Calculations on Sc2SnS4 (R-3m) with HSE06+D3(BJ) yield a calculated band-gap energy of 0.0 eV.

With DFT-r2SCAN, we obtain for η-Ti$_{3}$N$_{2}$ (No. 166) (at 20 GPa) a calculated band-gap energy of 0.0 eV.

Calculations on InGaS2 (P21/m) (+2.4% biaxial strain in the (010) plane, other dimensions held) with DFT-HSE06 yield a calculated band-gap energy of 1.6 eV.

With revPBE0+SOC, we obtain for Mo$_{3}$WSe$_{4}$Te$_{4}$ (No. 156) (+1.12% [1$\bar{1}$00]/[11$\bar{2}$0] shear strain) a calculated band-gap energy of 1.1 eV.

Calculations on GaY$_{3}$N (No. 221) with SCAN yield a calculated band-gap energy of 0.0 eV.

With rSCAN, we obtain for Ta$_{3}$HfC$_{4}$ (No. 221) a calculated band-gap energy of 0.0 eV.

Calculations on Sc2Zr2SiGe3As4 (Fmm2) with DFT-PBEsol yield a calculated band-gap energy of 0.0 eV.

Calculations on Pb$_{2}$AlDyMg (No. 156) with DFT-PBEsol yield a calculated band-gap energy of 0.0 eV.

Calculations on ZnHg$_{3}$MgTe$_{5}$ (No. 160) (at 6 GPa) with DFT-PBEsol (remark: doubtful: the gap is so narrow that the bands may be crossed or inverted) yield a calculated band-gap energy of 0.1 eV.

With PBEsol+DMFT, we obtain for V$_{2}$HfS$_{4}$Se$_{2}$ (No. 164) a calculated band-gap energy of 0.0 eV.

Calculations on InZnHf$_{2}$ (No. 123) with HISS yield a calculated band-gap energy of 0.0 eV.

With DFT-r2SCAN, we obtain for Al$_{2}$InSc$_{2}$N$_{5}$ (No. 12) a calculated band-gap energy of 2.2 eV.